DFT results

1. monoclinic RuNiGe2 (100) (space group #4), 4.8 Å thick layer: LDA work function φ 4.67 eV
2. TiSn3S7Se, Sb substituting for Sn (next to 5 S and 1 Se) in a sheet, 16.7% Sb: PBE work function φ 5.84 eV
3. PtSSe, bismuth-for-selenium substitution in a sheet, sublattice concentration 1/12: PBE (remark: doubtful) work function φ 5.07 eV
4. orthorhombic RuNiSi2 (100) (space group #31), 6.0 Å thick layer: r2SCAN work function φ 4.74 eV
5. orthorhombic TiVGe4 (110) (space group #22), 8.6 Å thick layer: LDA work function φ 4.11 eV
6. orthorhombic GaAl (100) (space group #65), 14.2 Å thick layer: PBEsol work function φ 4.25 eV
7. tetragonal CoNiAl2 (110) (space group #123), 6.0 Å thick layer: r2SCAN work function φ 4.87 eV
8. AgCuAl (space group P3m1), (11-20) surface, 4.2 Å film: RPBE work function φ 4.32 eV